compound  case  theory  remark  result
H/W(110) at a coverage of 10.6 atoms/nm²  recoil ejection of H from the surface, kick along the outward normal to the H atom, which has 3 H-W bonds to the surface and is outermost, 0.85 nm² cell at 0 K  RPBE on r2SCAN geometries  the same calculation in r2SCAN missed its lab check on differences between elements' cohesive energies  vertical dissociation energy for removing a neutral hydrogen atom at fixed geometry 2.98 eV
two-layer stack of CdCl2 atop SnSe2 in antiparallel AbC CbA order  sites lettered from the bottom, anions in capitals, strained to a common lattice  optB86b-vdW  not checked against measurements; sensitive to the choice of valence shells  total energy relative to the AbC AcB stacking 66.16 meV per unit cell; vertical distance between the nearest atomic planes of adjacent layers 3.710 Å